{"compound": "cubic CaMg", "space_group": "Pm-3m, no. 221", "method": "AM05", "remark": "without LO-TO splitting", "top zone-centre optical mode [cm^-1]": 209}
{"compound": "tetragonal Ag2CdI4", "space_group": "I-42m, no. 121", "system": "(100) in-plane biaxial strain of -2.4%", "method": "PBEsol", "remark": "without LO-TO splitting", "top zone-centre optical mode [cm^-1]": 149}
{"compound": "tetragonal TiWGe", "space_group": "I4mm, no. 107", "method": "HSE06", "remark": "without LO-TO splitting", "top zone-centre optical mode [cm^-1]": 299}
{"compound": "CaMg2Au2", "space_group": "I4/mmm", "method": "PBEsol", "remark": "without LO-TO splitting", "top zone-centre optical mode [cm^-1]": 303}